First-principles data

[PBE] PdPtGeSi (P2₁/m), Bi_{Ge} center, 1 in every 8 substituted (remark: doubtful: it includes the strain energy of another functional's geometry): substitution energy = 1.48 eV
[PBE] MnSr₂O₄ (I4/mmm), neutral V_{Mn} center, periodic cell with 28 atoms: calculated widest gap near the Fermi level = 0.204 eV, calculated gap between filled and empty levels = 0.000 eV